{"formula": "In7AlP7As", "sg": "Pm", "case": "neutral P vacancy (site 2 of 7), 32-atom cell, from the pure elements", "xc": "DFT (LDA)", "remark": "doubtful: it includes the strain energy of another functional's geometry", "formation energy [eV]": 2.4}
{"formula": "Ru2IrCuAl4", "sg": "P4/mmm", "case": "neutral Ir-on-Ru antisite (site 1 of 2), 32-atom cell, from the pure elements", "xc": "r2SCAN+rVV10", "formation energy [eV]": -0.8}
{"formula": "rhombohedral ordered Ga0.4Al0.6N", "sg": "R3m, rhombohedral", "case": "neutral point defect V_N (site 3 of 5), 40-atom simulation cell, with respect to the elemental phases", "xc": "DFT-r2SCAN", "formation energy [eV]": 4.2}
{"formula": "trigonal TiWCo8Al2", "sg": "P3m1, trigonal", "case": "neutral point defect Ti_Co (site 2 of 4), 36-atom simulation cell, with respect to the elemental phases", "xc": "DFT-PBEsol", "formation energy [eV]": -0.3}
{"formula": "trigonal Ti3Al3Si2C4", "sg": "P-3m1, trigonal", "case": "neutral point defect Al_Si, 48-atom simulation cell, with respect to the elemental phases", "xc": "DFT-PBEsol", "formation energy [eV]": 0.3}
{"formula": "LiLa2FeO6", "sg": "R-3", "case": "neutral Li interstitial, 40-atom cell, from the pure elements", "xc": "r2SCAN+rVV10", "remark": "not the ground state; doubtful: it includes the strain energy of another functional's geometry", "formation energy [eV]": -0.1}
{"formula": "tetragonal La2Ni4AgP3", "sg": "P-4m2, tetragonal", "case": "neutral point defect Ni_i, 30-atom simulation cell, with respect to the elemental phases", "xc": "DFT-r2SCAN", "formation energy [eV]": 1.1}
{"formula": "monoclinic Mo9NiSi6", "sg": "C2, monoclinic", "case": "neutral point defect V_Si (next to 9 Mo and 1 Ni), 32-atom simulation cell, with respect to the elemental phases", "xc": "DFT (LDA)", "remark": "doubtful: it includes the strain energy of another functional's geometry", "formation energy [eV]": 3.6}
{"formula": "Ti2V3Fe", "sg": "R-3m", "case": "neutral Fe-on-V antisite, 24-atom cell, from the pure elements", "xc": "PET-OMat-S (machine-learned potential)", "formation energy [eV]": -0.6}
{"formula": "tetragonal Ca2IrAgC", "sg": "P4/mmm, tetragonal", "case": "neutral point defect V_C, 30-atom simulation cell, with respect to the elemental phases", "xc": "DFT-HSE06", "remark": "doubtful: it includes the strain energy of another functional's geometry", "formation energy [eV]": 1.0}
{"formula": "trigonal TaTi2C2Si", "sg": "P-3m1, trigonal", "case": "neutral point defect Si_C (next to 3 Ta and 3 Ti), 48-atom simulation cell, with respect to the elemental phases", "xc": "DFT (LDA)", "remark": "doubtful: it includes the strain energy of another functional's geometry", "formation energy [eV]": 3.4}
{"formula": "hexagonal Fe7B3", "sg": "P6_3mc, hexagonal", "case": "neutral point defect C_i, iron-rich, 40 atoms/cell", "xc": "DFT (LDA)", "remark": "doubtful: it includes the strain energy of another functional's geometry", "formation energy [eV]": 0.0}
{"formula": "tetragonal BaPdSnSi2", "sg": "I4mm, tetragonal", "case": "neutral point defect Pd_Si, 25-atom simulation cell, with respect to the elemental phases", "xc": "PET-OMat-S (machine-learned potential)", "formation energy [eV]": -0.3}
{"formula": "orthorhombic Ga3Al4As7", "sg": "Imm2, orthorhombic", "case": "neutral point defect V_Al (site 2 of 2), 28-atom simulation cell, with respect to the elemental phases", "xc": "DFT (LDA)", "remark": "doubtful: it includes the strain energy of another functional's geometry", "formation energy [eV]": 4.0}
{"formula": "orthorhombic MgNb2S4", "sg": "Pnnm, orthorhombic", "case": "neutral point defect Nb_Mg, 28-atom simulation cell, with respect to the elemental phases", "xc": "DFT-r2SCAN", "formation energy [eV]": 1.8}
{"formula": "trigonal Zr3Ta2AlC2", "sg": "P3m1, trigonal", "case": "neutral point defect V_Ta (site 1 of 2), 32-atom simulation cell, with respect to the elemental phases", "xc": "DFT-HSE06", "remark": "doubtful: it includes the strain energy of another functional's geometry", "formation energy [eV]": 3.7}
{"formula": "K2SrCr2O8", "sg": "R-3m", "case": "neutral Sr vacancy, 52-atom cell, from the pure elements", "xc": "GAM", "remark": "doubtful: it includes the strain energy of another functional's geometry", "formation energy [eV]": 10.0}
{"formula": "orthorhombic TaW3S4Se4", "sg": "Pmm2, orthorhombic", "case": "neutral point defect V_Se (next to 3 W), 24-atom simulation cell, with respect to the elemental phases", "xc": "MS0", "remark": "doubtful: it includes the strain energy of another functional's geometry", "formation energy [eV]": 3.2}
{"formula": "monoclinic MgZrTa2O8", "sg": "P2, monoclinic", "case": "neutral point defect H_i, 24-atom simulation cell, with respect to the elemental phases", "xc": "r2SCAN+D3(BJ)", "formation energy [eV]": 2.0}
{"formula": "Ti3Ru2", "sg": "P4/mmm", "case": "neutral Ti vacancy (site 4 of 4), 40-atom cell, Ru-rich", "xc": "DFT-HSE06", "remark": "doubtful: it includes the strain energy of another functional's geometry", "formation energy [eV]": 1.9}
{"formula": "rhombohedral Y8Ge3SbTe4", "sg": "R-3m, rhombohedral", "case": "neutral point defect Te_Ge, 32-atom simulation cell, with respect to the elemental phases", "xc": "DFT-PBEsol", "formation energy [eV]": -0.9}
{"formula": "Cd4ZnSe2Te3", "sg": "Imm2", "case": "neutral Cd vacancy (site 4 of 4), 30-atom cell, from the pure elements", "xc": "DFT-HSE06", "remark": "doubtful: it includes the strain energy of another functional's geometry", "formation energy [eV]": 3.7}
{"formula": "CuPt-ordered In0.5Ga0.5Sb", "sg": "R3m, rhombohedral", "case": "neutral point defect Li_i, 28-atom simulation cell, with respect to the elemental phases", "xc": "DFT-PBEsol", "formation energy [eV]": -0.3}
{"formula": "tetragonal LaFe4Al8", "sg": "I4/mmm, tetragonal", "case": "neutral point defect V_Al (10-fold site), 26-atom simulation cell, with respect to the elemental phases", "xc": "DFT-r2SCAN", "formation energy [eV]": 2.3}
{"formula": "monoclinic Ba2ZnNAs", "sg": "P2_1/m, monoclinic", "case": "neutral point defect As_i, 30-atom simulation cell, with respect to the elemental phases", "xc": "DFT-r2SCAN", "formation energy [eV]": 1.6}
{"formula": "tetragonal CaRu2BGe2", "sg": "P4/mmm, tetragonal", "case": "neutral point defect Ca_Ru, 24-atom simulation cell, with respect to the elemental phases", "xc": "BEEF-vdW", "remark": "doubtful: it includes the strain energy of another functional's geometry", "formation energy [eV]": 2.9}
{"formula": "triclinic Sn2Ge6SeTe7", "sg": "P1, triclinic", "case": "neutral point defect V_Ge (site 3 of 6), 32-atom simulation cell, with respect to the elemental phases", "xc": "DFT-HSE06", "remark": "doubtful: it includes the strain energy of another functional's geometry", "formation energy [eV]": 0.2}
{"formula": "2H-tungsten(IV) sulfide", "case": "neutral point defect S_i, tungsten-rich, 24 atoms/cell", "xc": "rev-vdW-DF2", "remark": "doubtful: the cells may differ in a second way, such as a distortion that only some of them made, so their differences needn't come from the stated change", "formation energy [eV]": 4.3}
{"formula": "Y3Zn2Al3", "sg": "Cmcm", "case": "neutral Al-on-Zn antisite, 48-atom cell, from the pure elements", "xc": "DFT-r2SCAN", "formation energy [eV]": -0.1}
{"formula": "monoclinic Be2Zn4SeTe5", "sg": "Cm, monoclinic", "case": "neutral point defect V_Zn (site 3 of 4), 36-atom simulation cell, with respect to the elemental phases", "xc": "DFT-HSE06", "remark": "doubtful: it includes the strain energy of another functional's geometry", "formation energy [eV]": 2.9}
{"formula": "tetragonal Pd5Ag4", "sg": "I4/mmm, tetragonal", "case": "neutral point defect V_Ag, silver-rich, 27 atoms/cell", "xc": "DFT-HSE06", "remark": "doubtful: it includes the strain energy of another functional's geometry", "formation energy [eV]": 1.4}
{"formula": "rhombohedral OsTlO3", "sg": "R-3, rhombohedral", "case": "neutral point defect V_O, 40-atom simulation cell, with respect to the elemental phases", "xc": "DFT-PBEsol", "remark": "doubtful", "formation energy [eV]": 3.2}